DFT results

crystal  symmetry  case  functional  ionization potential (IP) [eV]
Cl6CsInMn  P312  (11-20) surface plane, t_film = 9.8 Å  hybrid DFT (HSE06)  7.4